NaTiFeBiO$_{6}$ (No. 146); HSE06 hybrid DFT; ΔH$_{f}$: -1.82 eV atom⁻¹
NaClF$_{2}$ (No. 194); DFT-LDA; ΔH$_{f}$: -1.81 eV atom⁻¹